Simulation summary

At the transition-state theory on r²SCAN+rVV10 level, the reaction O-H* + Ru(dmbd)(CO)3 → O-Ru(CO)3(dmbd·H)* (Ru(dmbd)(CO)3 = tricarbonyl(2,3-dimethylbutadiene)ruthenium) on β-Si3N4(0001) with 6.0 OH and 6.0 NH per nm² (1.50 nm² cell, gas at 10 Pa) (remark: this method missed its lab check on sticking probabilities; the saddle may be that of another motion; the slab has a lower form) shows a Arrhenius activation energy of the reaction from the adsorbed state (250 °C) of 1.23 eV, a log10 of the prefactor of the reaction from the adsorbed state in s⁻¹ (250 °C) of 12.5, a log10 of the rate constant of the reaction from the adsorbed state in s⁻¹ (250 °C) of 0.7, a log10 of the reverse rate constant in s⁻¹ (250 °C) of 3.7 and a log10 of the forward rate per site in s⁻¹, ignoring the reverse reaction (250 °C) of -7.9. At the transition-state theory on r²SCAN+rVV10 level, MoOCl4 adsorbed on disordered RuO2 layer on Ru(0001), with 3.8 OH per nm² (a model of ruthenium's native oxide) (1.57 nm² cell, gas at 10 Pa) (remark: not checked against measurements; includes a rearrangement of the surface; its electronic state is in doubt; one patch of a glass that a learned potential made; with estimated vibrations) shows a log10 of the equilibrium fractional coverage by the intact molecule, ignoring reactions (250 °C) of 0.0. According to r²SCAN+rVV10, the reaction As4(g) → As4* (adsorption of a growth species) on clean Ge(001) 2×1 (surface cell area 2.56 nm²) (remark: not checked against measurements) has an adsorption energy (negative if bound) of -1.40 eV. At the r2SCAN meta-GGA level, the Σ11 (7 7 10)/(1 1 14)[1-10] asymmetric tilt grain boundary in bcc Ta (remark: not checked against measurements) shows a work of cleaving the perfect crystal on the boundary's planes of 5.75 J/m². At the r²SCAN ΔSCF on r²SCAN+rVV10 geometries level, an F atom (bonded to C; F-C 1.38 Å; one of 2 alike) of intact adsorbed hexafluorobutadiene on bare Ru(0001) (coverage 0.99 per nm²) (remark: not checked against measurements) shows a core-level F 1s binding-energy shift (relative to F bonded to C in gaseous C4F6, 1.35 Å from its heavy neighbour, after adding the adsorbate-free surface's work function) of -3.66 eV, an initial-state part of the F 1s shift (relative to F bonded to C in gaseous C4F6, 1.35 Å from its heavy neighbour, after adding the adsorbate-free surface's work function) of -0.87 eV and a final-state (screening) part of the F 1s shift (relative to F bonded to C in gaseous C4F6, 1.35 Å from its heavy neighbour, after adding the adsorbate-free surface's work function) of -2.79 eV. At the harmonic transition-state theory on RPBE//rev-vdW-DF2 level, the reaction cyclo[C(CHCH)CCHCHCHCH]* → cyclo[C(CHCH)CCCHCHCH]* + H* on Mo(321) shows a log10 of the forward rate constant in s⁻¹ (200 °C) of 12.4, a log10 of the forward rate constant in s⁻¹ (300 °C) of 12.6, a log10 of the forward rate constant in s⁻¹ (400 °C) of 12.7 and a log10 of the backward rate constant in s⁻¹ (300 °C, per site at unit coverages) of 2.6. At the RPBE level, N trapped at a vacancy in Co in P63/mmc (ferromagnetic, N next to 5 Co, including the vacancy's formation, N taken from NH3 with release of H2) (remark: not checked against measurements) shows a solution energy (without zero-point energy) of 3.02 eV and a solution energy (with zero-point energy) of 2.61 eV. According to scalar-relativistic CCSD(T), a single gas-phase pair of neutral Li and Be atoms (pair energy minus the sum of the isolated-atom energies, lowest state found) (remark: not checked against measurements) has an interaction energy (0.25 Å apart) of 262.4 eV, an interaction energy (0.3 Å apart) of 186.4 eV, an interaction energy (0.35 Å apart) of 135.2 eV, an interaction energy (0.4 Å apart) of 99.51 eV, an interaction energy (0.45 Å apart) of 74.33 eV and an interaction energy (0.5 Å apart) of 56.39 eV. At the LAK on r²SCAN geometries level, Ge (Fd-3m) with Ga on 1.85% of the Ge sites (8.1×10²⁰ cm⁻³) (periodic array of neutral dopants, at the undoped r2SCAN lattice, no spin-orbit coupling, conduction band edge taken at L) (remark: not checked against measurements) shows an energy of the conduction valley at Γ relative to the band edge (undoped host) of 0.032 eV, a change on doping in the energy of the conduction valley at Γ relative to the band edge of 0.011 eV, an energy of the conduction valley at 0.81 of the way from Γ to X relative to the band edge (undoped host) of 0.301 eV and a change on doping in the energy of the conduction valley at 0.81 of the way from Γ to X relative to the band edge of -0.004 eV. According to r2SCAN meta-GGA, an In atom (bonded to 6 O; 3.17 Å from the defect) at interstitial H (charge +1; as a hydroxyl; nearest metals In at 2.6 Å, In at 2.7 Å, In at 2.8 Å, In at 2.9 Å and In at 3.0 Å) in amorphous In-Ga mixed oxide with a molar In-to-Ga ratio of 3:1 (remark: such values missed their lab check, which had only other elements; a learned potential made the glass; includes a lasting rearrangement of the glass) has a quadrupole coupling C_Q of ¹¹⁵In of 175 MHz and a field-gradient asymmetry η of 0.18. At the rev-vdW-DF2//r²SCAN+rVV10 level, the reaction Hf(OtBu)4 → Hf(OtBu)3* + OtBu* (Hf(OtBu)4 = tetrakis(tert-butoxo)hafnium) at a full inhibitor layer of pyridine (bound by pyridine → C5H4N* + ½ H2; 4.7 per nm²) on clean Cu(111) (1.48 nm² surface unit cell) (remark: not checked against measurements; a surface atom is drawn up, over an unknown barrier; from a constrained structure, not a true saddle) shows a transition-state energy (relative to the separated reactants) of 3.37 eV, an activation barrier (from the adsorbed state) of 4.10 eV and a shift of the transition-state energy by the inhibitor (inhibited less uninhibited surface, each at its best site) of 3.72 eV. At the PBEsol on HSE06 geometries level, Sn on Ga's site next to a vacancy of Ga in InGaZnO4 in P2/m (Ga and Zn ordered in rows, charge -1, spin 1/2, about C1 symmetry, nucleus: Zn with 4 O at 1.91 to 1.98 Å, 2.3 Å from the atom with the most spin) (remark: this charge is never the stable one; the isotropic part lacks core polarization) shows an isotropic ⁶⁷Zn hyperfine coupling a of -18.9 MHz and an axial ⁶⁷Zn hyperfine coupling b (A∥ = a + 2b) of 5.55 MHz. According to RPBE//r²SCAN+rVV10, the reaction O-H* + SiMe3(NMe2) → O-SiMe3* + HNMe2 (first ligand exchange) on hydroxylated monoclinic-phase HfO<sub>2</sub> (-111), OH site density 2.3 per nm² terminal plus 2.3 per nm² bridging (surface cell area 1.31 nm²) (remark: r2SCAN+rVV10 missed its lab check on barriers; other bonds change too; the barrier may be largely the molecule's release from another site) has an activation barrier (from the adsorbed state) of 0.65 eV, a transition-state energy (relative to the separated reactants) of 1.28 eV, a reverse barrier (from the adsorbed products) of 1.16 eV and an overall barrier (largest rise from any state to a later one, desorption included) of 1.28 eV. According to r²SCAN+rVV10, EtSH adsorbed on a free sheet of graphene (molecular adsorbate, areal density 0.77 nm⁻²) has a net Bader charge on the adsorbate of 0.00 e and a work function change on adsorption of 0.21 eV. At the rev-vdW-DF2 level, substitutional Ag at the Ta site 4.0 Å below the Al-terminated Al<sub>3</sub>Ta(110) surface (remark: this method missed its lab check on pure metals) shows a substitution energy (Ag taken from solid Ag, Ta returned to solid Ta) of 1.57 eV. According to ωB97M-V//ωB97X-D3(BJ), gaseous CdF (name: cadmium monofluoride) has a Cd 5s share of the orbital emptied by vertical ionization of 75 %, a F 2p share of the orbital emptied by vertical ionization of 12 %, a share of the orbital emptied by vertical ionization that lies outside the free atoms' occupied shells of 11 % and a root-mean-square radius of the orbital emptied by vertical ionization of 1.7 Å. At the PBEsol + transition-state theory with r²SCAN vibrations level, NiSi in Pnma (0.2 at.% excess Ni) (remark: the same calculation in r2SCAN missed its lab check on diffusion in compounds; a lower path may exist) shows a Arrhenius activation energy at 300 °C of the net-transport (not tracer) diffusivity of Ni (along a) of 2.49 eV, a log10 of the net-transport (not tracer) diffusivity of Ni in cm²/s at 100 °C (along a) of -35.3, a log10 of the net-transport (not tracer) diffusivity of Ni in cm²/s at 300 °C (along a) of -23.5 and a log10 of the net-transport (not tracer) diffusivity of Ni in cm²/s at 400 °C (along a) of -20.3. According to r²SCAN ΔSCF, an O atom (bonded to 4 Hf at 2.16 to 2.30 Å; 4.6 Å into the monoclinic HfO2(001) from the electrode's outer plane) in a stack of m-HfO<sub>2</sub>(001) between two TaN(001) contacts (remark: atoms' shifts narrowly missed their lab check; one small model of the interface; the stack has a lower, rebuilt form; the oxide's binding energies are probably too high) has a core-level O 1s binding energy (from the Fermi level, calibrated to one measured line) of 531.61 eV. At the HSE06 on r²SCAN geometries level, an O atom (bonded to 2 In and 1 Zn at 1.96 to 2.22 Å) in In-Ga-Zn oxide (amorphous, 3:1:2 metal atomic ratio) (non-defective cell, melt-quench realization 6) (remark: such values missed their lab check; a learned potential made the glass; the sign means little, as η is near 1) shows a quadrupole coupling C_Q of ¹⁷O of -4.73 MHz. At the B3LYP-D4/C-PCM level, the first intermediate in the aqueous cleavage of the Si-N bond of Si(NH2)3-N(SiH3)2 (a cluster model of silicon nitride) by HF with acetic acid (3 further explicit waters, etchant at 1 mol/L, its parts already together, associative path; at this point: adduct) shows a Si-N distance (bond to the leaving group) of 1.761 Å, a Si-F distance (new bond) of 1.728 Å and an angle between the new bond and the bond to the leaving group of 92 degrees. According to HISS, molecular N<sub>2</sub> trapped interstitially in an amorphous In/Ga/Zn oxide, In:Ga:Zn = 2:1:1 (at a void-edge site hosting molecular N<sub>2</sub> at q = 0, neither N coordinated to a metal, E<sub>F</sub> = E<sub>C</sub>, N<sub>2</sub> gas reference) (remark: a learned potential made the glass; not checked against measurements; without dispersion; one site in one model) has a formation energy (charge 0) of 1.12 eV. At the r²SCAN+rVV10//rev-vdW-DF2 level, the reaction of adsorbed cyclo[C(CH)CHCHCHCH] with adsorbed O to adsorbed cyclo[C(C)CHCHCHCH] and OH on Ir(111) (remark: the same calculation in rev-vdW-DF2 missed its lab check) shows an activation barrier from the separately adsorbed reactants of 1.44 eV. At the LAK on r²SCAN geometries level, an O atom (bonded to 3 In; 3.35 Å from the defect) at an O vacancy (charge +2; the missing O was bonded to 3 In and 1 Zn; nearest metals In at 2.1 Å, In at 2.2 Å, Zn at 2.3 Å, In at 2.7 Å and Zn at 3.2 Å) in amorphous In-Zn mixed oxide with a molar In-to-Zn ratio of 2:1 (remark: such values missed their lab check; a learned potential made the glass; includes a lasting rearrangement of the glass) shows a quadrupole coupling C_Q of ¹⁷O of 4.59 MHz. According to transition-state theory on RPBE//r²SCAN+rVV10, the reaction Si2H6(g) → Si2H5* + H* (dissociative adsorption) at two neighbouring atoms of a step's edge (bare Si and bare Si) on otherwise hydrogen-terminated Si(001) 2x1 surface with non-rebonded SB-type steps (surface cell area 4.73 nm²) (remark: r2SCAN+rVV10 missed its lab check on barriers; a spin crossing wasn't calculated; its electronic state is in doubt) has a log10 of the rate of crossing the barrier in s⁻¹ (from the gas at 1 Torr, per free site, 400 °C) of -3.2, a log10 of the rate of crossing the barrier in s⁻¹ (from the gas at 1 Torr, per free site, 600 °C) of -2.0, a log10 of the rate of crossing the barrier in s⁻¹ (from the gas at 1 Torr, per free site, 800 °C) of -1.2 and a log10 of the rate of crossing the barrier in s⁻¹ (from the gas at 1 Torr, per free site, 1000 °C) of -0.6.